## Ga2AlP2As (P3m1)
revPBE+D3(BJ) results
calculated widest gap near the Fermi level: 1.618 eV
calculated gap between filled and empty levels: 1.618 eV

## hexagonal InAlO3 (P6_3/mmc, no. 194), neutral O monovacancy (4-fold site), supercell of 30 atoms
PBE0 results
calculated widest gap near the Fermi level: 2.393 eV
calculated gap between filled and empty levels: 2.393 eV